Calculated properties

α-cristobalite SiO2(101) with single silanols (one OH per surface Si) at 4.9 per nm², reaction O-H* + CoCl2(tmeda) → O-CoCl(tmeda)* + HCl (first ligand exchange; tmeda = tetramethylethylenediamine), cell cross-section 1.63 nm² parallel to the surface
functional: RPBE//r2SCAN+rVV10
remark: r2SCAN+rVV10 missed its lab check on barriers; the saddle may be that of another motion
barrier height referenced to the adsorbed state: 1.15 eV
ETS − E(separated reactants): 1.18 eV
barrier for the back reaction of the adsorbed products: 0.10 eV
overall energy barrier including desorption (largest rise from any state to a later one): 1.18 eV